DFT results

clean Ru(0001), band of the symmetric Ru-Mo stretch of Mo bonded to two Cl and four Ru (mixed with the symmetric Mo-Cl stretch of Cl bonded to Mo and Ru; one mode per cell) at the reacting site after the step MoCl3* → MoCl2* + Cl* (earlier: MoCl5 dissociates at its bond to Cl, then the fragment gives Cl to the face), 1.0 nm² per periodic cell / rev-vdW-DF2 (remark: other bonds also changed, which the equation doesn't show; the product may have lower forms) / mean length of the stretching bonds: 2.334 Å
amorphous InGaZnO4 with 6.9 OH per nm², band of the Ga-O stretch of OH bonded to Ga (the higher in wavenumber of 2 such; one mode per cell) at the reacting site before the step O-H* + SiMe3(NMe2) → O-SiMe3* + HNMe2, 1.2 nm² cell / PBEsol (remark: one small patch, and a learned potential made the glass) / mean length of the stretching bonds: 1.786 Å
α-cristobalite SiO2(101) with 4.9 single silanols per nm², band of the Si-O stretch of OH bonded to Hf and Si (one mode per cell) at the reacting site after the step O-HfCl3* + HCOOH → O-HfCl2(O2CH)* + HCl (earlier: HfCl4 binds at O-H and loses Cl as HCl), 1.6 nm² cell / r²SCAN+rVV10 (remark: the product may have lower forms) / mean length of the stretching bonds: 1.679 Å / Cartesian force constant between the bond's two atoms (along the bond): 18.3 eV/Å²
otherwise hydrogen-covered silicon (110) face, band of the Si-H stretch of SiH bonded to Ge and two Si (one mode per cell) beside the reacting site before the step Si2H6(g) → Si2H5* + H* (at two bonded surface atoms (bare Si and bare Ge)), 1.3 nm² per periodic cell / rev-vdW-DF2 / mean length of the stretching bonds: 1.511 Å